With PBEsol, we obtain for cubic YCu2Sn (space group Fm-3m, No. 225) a Hill-averaged Poisson ratio of 0.327, an aggregate compressional wave velocity V_P of 4.364 km/s, a speed of sound (shear waves, polycrystal) of 2.213 km/s and a Debye temperature from elastic constants of 284.6 K.
With PBEsol, we obtain for pyrite-type ruthenium(IV) sulfide (space group Pa-3, No. 205) a Hill-averaged Poisson ratio of 0.226, an aggregate compressional wave velocity V_P of 7.694 km/s, a speed of sound (shear waves, polycrystal) of 4.580 km/s and a Debye temperature from elastic constants of 619.4 K.